PET-OMat-S (machine-learned potential) run on hexagonal Sc2SbSe (space group P-6m2) finished: bulk modulus = 71 GPa
DFT-PBEsol run on rhombohedral VB3 (space group R-3m) finished: bulk modulus = 280 GPa